| Crystal | Space group | Method | Result |
|---|---|---|---|
| Ba2CoNbO6 | I4/mmm | r²SCAN+U | magnitude of e²qQ/h at the Co site 116 MHz; highest NQR transition frequency for Co 24.8 MHz; principal component of the electric field gradient at the niobium site 8.13 ×10²¹ V/m²; EFG asymmetry parameter η at the Nb site 0.01; magnitude of e²qQ/h at the Nb site 62.9 MHz; highest NQR transition frequency for Nb 10.5 MHz |
| Ba3Ta4O12 | No. 229 | r²SCAN | magnitude of e²qQ/h at the Ta site 537 MHz; highest NQR transition frequency for Ta 115 MHz; principal component of the electric field gradient at the oxygen site 2.04 ×10²¹ V/m²; EFG asymmetry parameter η at the O site 0.60; magnitude of e²qQ/h at the O site 1.27 MHz; highest NQR transition frequency for O 0.358 MHz |
| GeTa(PO4)3 | No. 161 | r²SCAN | magnitude of e²qQ/h at the Ta site 822 MHz; highest NQR transition frequency for Ta 176 MHz; principal component of the electric field gradient at the phosphorus site -1.83 ×10²¹ V/m²; EFG asymmetry parameter η at the P site 0.23 |
| Ba2NiCuP2 | P-6m2 | r²SCAN | magnitude of e²qQ/h at the Ni site 6.73 MHz; highest NQR transition frequency for Ni 3.36 MHz; principal component of the electric field gradient at the copper site 10.5 ×10²¹ V/m²; EFG asymmetry parameter η at the Cu site 0.00; magnitude of e²qQ/h at the Cu site 55.6 MHz; highest NQR transition frequency for Cu 27.8 MHz |
| UHfN2 | R-3m | r²SCAN | magnitude of e²qQ/h at the N site 0.047 MHz; highest NQR transition frequency for N 0.035 MHz |
| Sr3Pd4Ga4 | No. 217 | r²SCAN | magnitude of e²qQ/h at the Pd site 22.9 MHz; highest NQR transition frequency for Pd 6.86 MHz; principal component of the electric field gradient at the gallium site -8.29 ×10²¹ V/m²; EFG asymmetry parameter η at the Ga site 0.00; magnitude of e²qQ/h at the Ga site 34.3 MHz; highest NQR transition frequency for Ga 17.1 MHz |
| CsBr2F | No. 123 | r²SCAN+rVV10 | magnitude of e²qQ/h at the Br site 729 MHz; highest NQR transition frequency for Br 365 MHz; principal component of the electric field gradient at the fluorine site 8.96 ×10²¹ V/m²; EFG asymmetry parameter η at the F site 0.00 |
| HfTi2Se6 | No. 162 | r²SCAN+rVV10 | magnitude of e²qQ/h at the Ti site 11.5 MHz; highest NQR transition frequency for Ti 2.46 MHz; principal component of the electric field gradient at the selenium site -3.37 ×10²¹ V/m²; EFG asymmetry parameter η at the Se site 0.71 |
| BaAg6Zn2 | P4/mmm | r²SCAN | magnitude of e²qQ/h at the Zn site 6.15 MHz; highest NQR transition frequency for Zn 1.85 MHz |
| Ca8NiPd2 | Cm | r²SCAN | magnitude of e²qQ/h at the Pd site 120 MHz; highest NQR transition frequency for Pd 34.9 MHz |
| CsLiSrI4 | P21/m | r²SCAN+rVV10 | magnitude of e²qQ/h at the Li site 0.022 MHz; highest NQR transition frequency for Li 0.011 MHz; principal component of the electric field gradient at the strontium site -3.68 ×10²¹ V/m²; EFG asymmetry parameter η at the Sr site 0.89; magnitude of e²qQ/h at the Sr site 27.2 MHz; highest NQR transition frequency for Sr 4.22 MHz |
| Cs2GeI2Cl4 | No. 139 | r²SCAN+rVV10 | magnitude of e²qQ/h at the Ge site 8.29 MHz; highest NQR transition frequency for Ge 1.38 MHz; principal component of the electric field gradient at the iodine site 67.1 ×10²¹ V/m²; EFG asymmetry parameter η at the I site 0.00; magnitude of e²qQ/h at the I site 1117 MHz; highest NQR transition frequency for I 335 MHz |
| Ba2CeBe2P4 | No. 12 | r²SCAN | magnitude of e²qQ/h at the Be site 0.117 MHz; highest NQR transition frequency for Be 0.064 MHz |
| Ti3Mn2Ru | No. 123 | r²SCAN | magnitude of e²qQ/h at the Ru site 5.46 MHz; highest NQR transition frequency for Ru 1.64 MHz |
| La2RuRh3Si4 | No. 115 | r²SCAN | magnitude of e²qQ/h at the Ru site 10.2 MHz; highest NQR transition frequency for Ru 3.06 MHz |
| C8H20AlNO | No. 2 | r²SCAN+rVV10 | magnitude of e²qQ/h at the Al site 22.7 MHz; highest NQR transition frequency for Al 6.12 MHz; principal component of the electric field gradient at the oxygen site 20.3 ×10²¹ V/m²; EFG asymmetry parameter η at the O site 0.41; magnitude of e²qQ/h at the O site 12.5 MHz; highest NQR transition frequency for O 3.65 MHz |
| CuNiSe4 | No. 14 | r²SCAN | magnitude of e²qQ/h at the Ni site 3.37 MHz; highest NQR transition frequency for Ni 1.75 MHz |
| LaCoP | No. 109 | r²SCAN | magnitude of e²qQ/h at the Co site 63.2 MHz; highest NQR transition frequency for Co 12.9 MHz; principal component of the electric field gradient at the phosphorus site -0.87 ×10²¹ V/m²; EFG asymmetry parameter η at the P site 0.15 |
| SrTaIr2Al | I-4m2 | r²SCAN | magnitude of e²qQ/h at the Ta site 670 MHz; highest NQR transition frequency for Ta 144 MHz; principal component of the electric field gradient at the aluminum site 0.61 ×10²¹ V/m²; EFG asymmetry parameter η at the Al site 0.00; magnitude of e²qQ/h at the Al site 2.18 MHz; highest NQR transition frequency for Al 0.653 MHz |
| NaZnSiO3(OH) | No. 19 | r²SCAN | magnitude of e²qQ/h at the Zn site 9.06 MHz; highest NQR transition frequency for Zn 2.65 MHz; principal component of the electric field gradient at the hydrogen site 2.40 ×10²¹ V/m²; EFG asymmetry parameter η at the H site 0.07; magnitude of e²qQ/h at the H site 0.166 MHz; highest NQR transition frequency for H 0.127 MHz |
| CaPt3B | No. 187 | r²SCAN | magnitude of e²qQ/h at the B site 0.499 MHz; highest NQR transition frequency for B 0.250 MHz |
| Hf2Zr3Co2 | No. 12 | r²SCAN | magnitude of e²qQ/h at the Co site 66.2 MHz; highest NQR transition frequency for Co 14.0 MHz |
| Sc2HfFe | Cmcm | r²SCAN | magnitude of e²qQ/h at the Hf site 1365 MHz; highest NQR transition frequency for Hf 279 MHz; principal component of the electric field gradient at the iron site 1.17 ×10²¹ V/m²; EFG asymmetry parameter η at the Fe site 0.10 |
| SrAu2GaSn | P4/nmm | r²SCAN | magnitude of e²qQ/h at the Ga site 10.4 MHz; highest NQR transition frequency for Ga 5.20 MHz; principal component of the electric field gradient at the tin site -13.9 ×10²¹ V/m²; EFG asymmetry parameter η at the Sn site 0.00 |
| LaPd2Pt | No. 123 | r²SCAN | magnitude of e²qQ/h at the Pd site 190 MHz; highest NQR transition frequency for Pd 56.4 MHz |
| MgPd9Bi2 | No. 123 | r²SCAN | magnitude of e²qQ/h at the Bi site 36.5 MHz; highest NQR transition frequency for Bi 6.08 MHz |
| Zr2PdZn | No. 123 | r²SCAN | magnitude of e²qQ/h at the Pd site 122 MHz; highest NQR transition frequency for Pd 36.7 MHz; principal component of the electric field gradient at the zinc site 1.05 ×10²¹ V/m²; EFG asymmetry parameter η at the Zn site 0.00; magnitude of e²qQ/h at the Zn site 3.09 MHz; highest NQR transition frequency for Zn 0.928 MHz |
| SrPt4ZnSb | No. 148 | r²SCAN | magnitude of e²qQ/h at the Sb site 429 MHz; highest NQR transition frequency for Sb 129 MHz |
| ScNbRh2 | No. 123 | r²SCAN | magnitude of e²qQ/h at the Nb site 8.16 MHz; highest NQR transition frequency for Nb 1.36 MHz; principal component of the electric field gradient at the rhodium site 4.64 ×10²¹ V/m²; EFG asymmetry parameter η at the Rh site 0.00 |
| Y3AsS2 | No. 71 | r²SCAN | magnitude of e²qQ/h at the S site 0.550 MHz; highest NQR transition frequency for S 0.305 MHz |
| C7H9Cl2GaN | No. 12 | r²SCAN+rVV10 | magnitude of e²qQ/h at the Ga site 41.2 MHz; highest NQR transition frequency for Ga 20.8 MHz; principal component of the electric field gradient at the chlorine site 14.5 ×10²¹ V/m²; EFG asymmetry parameter η at the Cl site 0.09; magnitude of e²qQ/h at the Cl site 28.6 MHz; highest NQR transition frequency for Cl 14.3 MHz |
| Sr2Cu4ZnGa3 | P-4m2 | r²SCAN | magnitude of e²qQ/h at the Zn site 11.1 MHz; highest NQR transition frequency for Zn 3.34 MHz |